First-principles data

formula, symmetry, theory, remark, effective mass of electrons [m_0]
MgBe2ZnS4, P-42m, mBEEF, -, 0.61
Li3Zr3PdPt2Ga3, #44, r2SCAN, doubtful, 1.52
CdHg2ZnS4, #121, optB88-vdW, -, 0.05
MgSc2SnO6, R3, SCAN+rVV10, -, 0.55
LaInSe2, #166, r2SCAN, -, 1.00
InGaSb2O8, #2, PBEsol, -, 0.21
LiCa2BiO, #123, r2SCAN+D3(BJ), -, 0.14
In3P2As, #8, HSE06, -, 0.06